Task: estimate the r2SCAN+SOC result for a neutral B interstitial in intermetallic Ti3NbRu4 (space group P4/mmm) (cell size N_atoms = 32).
Answer: density of states within about 0.4 eV of the Fermi level 0.366 states/eV per atom

Q: What does r2SCAN+rVV10 give for Y2AgZn4Al3 (space group C222) (remark: doubtful)?
A: The density of states within about 0.4 eV of the Fermi level is 0.352 states/eV per atom.

Q: What does HSE06 give for Ta4NbC4 (tantalum niobium carbide) (space group I4/m)?
A: The density of states within about 0.4 eV of the Fermi level is 0.275 states/eV per atom.

Task: estimate the MS-PBEl result for Ru6CuRhAl16 (space group C2/m).
Answer: density of states within about 0.4 eV of the Fermi level 0.227 states/eV per atom